{"formula": "FeCrTi2Si2O10", "sg": "C2", "xc": "r2SCAN+U", "rigidity modulus [GPa]": 89, "Young's modulus E [GPa]": 229}
{"formula": "zincblende chromium monotelluride", "xc": "r2SCAN meta-GGA", "rigidity modulus [GPa]": 5, "Young's modulus E [GPa]": 13}